DFT results

Q: What does r2SCAN+rVV10 give for one F atom on free-standing graphene with a 21.8° tilt boundary of pentagons and heptagons (remark: r2SCAN+rVV10 missed the one such barrier measured; bonds of the sheet break open; the atom probably desorbs more easily than it passes)?
A: The barrier to pass through the sheet from where it lands is 5.18 eV.